Simulation summary

ordered Sc₂CS₀.₅Se₀.₅ (space group P6̄m2); PBEsol; bulk modulus B0: 130 GPa
V₄In₂CN (space group P3̄m1); PBEsol+DMFT; max. long-lived d moment (PM state): 0.288 μ_B; largest unscreened (instantaneous) d-shell local moment: 1.862 μ_B; quasiparticle mass enhancement: 1.318
chalcopyrite CuGaSe2 (space group I-42d), As substituting for Se, 1 in 16; HSE06 (remark: doubtful: it includes the strain energy of another functional's geometry); ΔE_sub: 1.66 eV
ordered In₀.₅Ga₀.₅AlO₃ (space group R3̄), Sn(In) center, 1 in every 4 substituted; HSE06; ΔE_sub: 2.37 eV
LiYS₂ (space group I4₁/amd), (101) facet, slab thickness = 9.7 Å; PBEsol; surface formation energy: 0.56 J/m²
ordered CaIn₀.₅Ga₀.₅N (space group P4mm), Sn(Ga) center, 1 in every 4 substituted; HSE06 (remark: doubtful); DOS within ~0.4 eV of EF: 0.082 states/eV per atom
TbGa₂ (space group P6/mmm), (112̄0) facet, slab thickness = 4.2 Å; r2SCAN (remark: doubtful: the cell isn't fully relaxed); work function φ: 3.93 eV
NiCu (space group R3̄m); PBEsol+DMFT; max. long-lived d moment (PM state): 0.308 μ_B; largest unscreened (instantaneous) d-shell local moment: 1.029 μ_B
CaCu₂Zn₃ (space group P6/mmm); HSE06; DOS within ~0.4 eV of EF: 0.364 states/eV per atom
LaAuO (space group R3̄m), (112̄0) facet, slab thickness = 6.1 Å; SCAN+rVV10; ionisation energy: 3.92 eV
CsKNa2Te2 (space group P-3m1), (10-10) surface, 4.6 Å film; HSE06; calculated band gap Eg: 1.59 eV
Fe6PdPt (space group P4/mmm); PBEsol; atomic volume: 12.4 Å³ per atom
ZrSe (space group I41md); HSE06; photon energy at which the absorption coefficient reaches 10 μm⁻¹: 0.212 eV; power reflection coefficient at 589 nm: 48.26 %; optical constant n at 589 nm: 3.235; optical constant n at 193 nm: 2.571; extinction coefficient k at 193 nm: 2.200
Y2GeCl2 (space group R-3m), sheet, 3 layers; vdW-DF; ionisation energy: 4.24 eV
BaMgO2 (space group P4/nmm), (100) surface, 7.8 Å film; PBEsol; ionisation energy: 4.05 eV
SrMg₄In₈ (space group C2/m); TASK; DOS within ~0.4 eV of EF: 0.346 states/eV per atom
V₂Fe₃Pt₃ (space group Pmmm), neutral vanadium-on-iron antisite (site 1 of 3), relative to the pure elements, supercell of 32 atoms; PET-OMat-S (machine-learned potential); E_form: 0.26 eV
keithconnite (Pd₂₀Te₇), N(Te) center (12-fold site), 1 in every 7 substituted; HSE06; DOS within ~0.4 eV of EF: 0.367 states/eV per atom
Cd3Zn2Se2Te3 (space group Imm2), (100) surface, 8.7 Å film; LDA; E_vac − E_CBM: 4.29 eV
Rb₂MgClBr₃ (space group Immm); PET-OMAD-S (machine-learned potential); atomic volume: 31.7 Å³ per atom
BaZnSe₂ (space group P4₂/m), (101) facet, slab thickness = 4.3 Å; EV93; calculated band gap Eg: 2.07 eV
La₂Rh₂In (space group P4/mbm), Ce(La) center, 1 in every 12 substituted; HSE06; ΔE_sub: -0.37 eV
Sc3Ta2NbC6, (010) film, about 14 Å thick ({11-20} on the underlying hexagonal axes), with Y for the outermost Sc; HSE06; DOS within ~0.2 eV of EF: 0.138 states/eV per atom
TaS₂ (tantalum(IV) sulfide) (space group R3̄m), Sc(Ta) center, 25% Sc substitution; r2SCAN+D3(BJ); DOS within ~0.4 eV of EF: 0.305 states/eV per atom